Simulation summary

HSE06 gives a regular O atom (as a self-trapping site) near the interface of amorphous Al2O3 on amorphous InGaZn4O7 (1.8 Å into the amorphous Al2O3 from interface 1, at a site bonded to 2 Al) (remark: one site in one model; shallow levels aren't counted) a charge state stable throughout the band gap of amorphous InGaZn4O7 of 0.00 e.